compound, system, theory, remark, result
amorphous SiO2 with 4.1 OH per nm², "band of the wag of CH2 bonded to C and N (mixed with the umbrella of CH3 bonded to C; 3 modes per cell) at the reacting site after the step O-H* + Hf(NEtMe)4 → O-Hf(NEtMe)3* + HNEtMe, 1.5 nm² cell", rev-vdW-DF2, "such values missed their lab check in r2SCAN+rVV10; one small patch, and a learned potential made the glass; the product may have lower forms", harmonic freq. (intensity-weighted avg.) 1329 1/cm
clean Si(001)-2×1, "band of the symmetric Ge-H stretch of GeH2 bonded to Ge and Si (one mode per cell) at the reacting site after the step Ge2H6(g) → Ge2H5* + H* (at neighbouring atoms of two dimers in one row (bare Si and bare Si)), 2.4 nm² cell", rev-vdW-DF2, the product may have lower forms, harmonic vibrational wavenumber ν̃ 2036 1/cm